Simulation summary

| Crystal | Functional | Remark | Result |
|---|---|---|---|
| melt-quenched amorphous Sb0.11Te0.49Se0.4 | r2SCAN+rVV10 | a learned potential made the glass | density 5.388 g/cm³; Young's modulus 19.0 GPa; mean coordination 2.32; mean bond length 2.687 Å; formation energy 0.0382 eV/atom |
| melt-quenched amorphous Ta0.58Pb0.31Al0.11O1.925 | r2SCAN+rVV10 | a learned potential made the glass | density 7.585 g/cm³; Young's modulus 64.3 GPa; mean coordination of the cations 5.52; mean bond length 2.124 Å; formation energy -2.71 eV/atom |
| melt-quenched amorphous Si0.52Y0.39Al0.09O1.76 | r2SCAN+rVV10 | a learned potential made the glass | density 3.624 g/cm³; Young's modulus 88.1 GPa; mean coordination of the cations 5.05; mean bond length 2.000 Å; formation energy -3.34 eV/atom |
| a-Fe0.79B0.14P0.07 | r²SCAN | a learned potential made the glass | density 7.237 g/cm³; mean coordination 12.2; mean bond length 2.500 Å; formation energy -0.0184 eV/atom |